According to r²SCAN, ordered Cd<sub>0.25</sub>Zn<sub>0.75</sub>O (Pmn2<sub>1</sub>, #31) has an average volume per atom of 12.8 Å^3/atom.
At the r²SCAN level, Zr5Sb3N (P63/mcm) shows an average volume per atom of 19.7 Å^3/atom.
According to r²SCAN+rVV10, Nb3VS6 (P6322) has an average volume per atom of 17.6 Å^3/atom.
At the r²SCAN level, ScCu<sub>3</sub>Al<sub>2</sub> intermetallic (P-3m1, #164) shows an average volume per atom of 14.4 Å^3/atom.